samarium gallium sulfide (Sm3GaS6) (space group Cmc21) by r²SCAN, of the electrons alone, at long wavelengths -> linear birefringence 0.057, index of refraction (n) 2.449
Hf3Si2 (space group P4/mbm) by r²SCAN+rVV10, from the optical spectrum -> free-carrier plasma energy 3.64 eV